Simulation summary

compound  symmetry  system  functional  remark  result
monoclinic Nd2SiS5  P21/c  -  HSE06  4f levels left out  calculated band gap 3.30 eV
(001)-oriented monoclinic Zr2CoSi2 surface  C2/m  slab: large  RPBE  -  RPBE ΔE_ads(*H) -0.82 eV
Lu8CrGe3O20  P1  -  r²SCAN  -  rigidity modulus 54 GPa; Young's modulus 135 GPa
(013)-oriented orthorhombic Y2Cu2Zn surface  Immm  -  r²SCAN  -  E_surf 1.17 J m⁻²
HfZr2N  Cmc21  interstitial He  r²SCAN  -  Eb of one added He atom -2.40 eV; ΔV on adding one He atom 5.5 Å3; change in total magnetic moment of the cell on adding one He atom 0.00 μ_B
orthorhombic CuW23N48  C222  -  r²SCAN  -  volume per atom 20.8 Å³ per atom
(001)-oriented orthorhombic Ru5Ir3 surface  Pmm2  -  the study of adsorption in BEEF-vdW (on RPBE's structures)  -  BEEF-vdW error estimate for E_ads(H) 0.07 eV; BEEF-vdW error estimate for E_ads(S) 0.28 eV; spread of the difference between the H* and S* binding energies across the BEEF-vdW ensemble 0.27 eV
LHO pyrochlore  -  -  the study of doping limits (r2SCAN, against HSE06's band edges)  -  n-type pinning energy below the CBM 0.81 eV; VBM-referenced Fermi energy at the hole-doping limit 1.17 eV; lesser of the p-type doping limit above EV and the n-type doping limit below EC 0.81 eV
HfSiO4  I41/amd  -  r2SCAN+rVV10  -  elongation of the Wulff shape 1.38; flatness of the minimum-surface-energy crystal shape 1; fraction of the Wulff shape covered by the predominant {hkl} family 50 %; mean surface energy of the equilibrium morphology 1.646 J m⁻²; energy of formation of a 5 nm nanocrystal -3.363 eV per atom; ECS sphericity 0.90
hexagonal MgAg5  P-62m  -  r²SCAN  -  mass per unit volume 8.96 g/cm^3; energy above the convex hull of competing phases 7 meV per atom; cohesive energy Ec 2.76 eV per atom; electronic density of states at the Fermi level N(EF) 0.27 per eV per atom
rhombohedral Ba3Y4O9  R-3  -  r2SCAN+rVV10  -  net magnetization 0.00 μ_B/atom
tetragonal In2SnS  I-42d  -  HSE06  -  calculated band gap 0.26 eV